DFT results

With PBEsol, we obtain for a (11-20) surface slab of Cu2AuLa (slab thickness of about 9 Å, surface indexed in the ordered cell) a DOS near E_F (about ±0.2 eV) of 0.608 states/eV per atom.

Calculations on Pt4BaSi4 [I4/m] with LDA yield a DOS near E_F (about ±0.2 eV) of 0.278 states/eV per atom.

Calculations on the (110) surface of MnCo2Al3 [P4/mmm] (4.0 Å film) with PBEsol yield a DOS near E_F (about ±0.2 eV) of 1.083 states/eV per atom, a spin polarisation near the Fermi level of -24.73 % and a highest spin magnetic moment among all atomic sites of 2.987 Bohr magnetons.

Calculations on Cu4Ni2Ca(101) surface [I4/mmm] (11.3 Å thick) with r²SCAN+rVV10 yield a DOS near E_F (about ±0.2 eV) of 0.504 states/eV per atom.

With r²SCAN+SOC, we obtain for Pt6Ge3Si(010) surface [Amm2] (5.2 Å thick) a DOS near E_F (about ±0.2 eV) of 0.415 states/eV per atom.

With HISS, we obtain for the (10-10) surface of Ni5Al [P-62m] (11.2 Å film) a DOS near E_F (about ±0.2 eV) of 0.232 states/eV per atom, a spin polarisation near the Fermi level of -12.01 % and a highest spin magnetic moment among all atomic sites of 0.916 Bohr magnetons.

With vdW-DF-C09, we obtain for RhTi2(001) surface [I4/mmm] (14.5 Å thick) a DOS near E_F (about ±0.2 eV) of 1.227 states/eV per atom.

Calculations on Ti4FeNi [Cmmm] with r²SCAN-L yield a DOS near E_F (about ±0.2 eV) of 1.063 states/eV per atom.

Calculations on AlV3(010) surface [Cmmm] (8.5 Å thick) with WC yield a DOS near E_F (about ±0.2 eV) of 0.987 states/eV per atom.

With PBEsol, we obtain for Ni4Co(110) surface [I4/m] (11.6 Å thick) a DOS near E_F (about ±0.2 eV) of 1.380 states/eV per atom, a spin polarisation near the Fermi level of -77.79 % and a highest spin magnetic moment among all atomic sites of 1.778 Bohr magnetons.

With r²SCAN+SOC, we obtain for AlRu4Ta2Ti(110) surface [P4/mmm] (10.9 Å thick) a DOS near E_F (about ±0.2 eV) of 0.438 states/eV per atom.

Calculations on Cu8P(100) surface [I4/mmm] (3.8 Å thick) with HSE06 yield a DOS near E_F (about ±0.2 eV) of 0.361 states/eV per atom.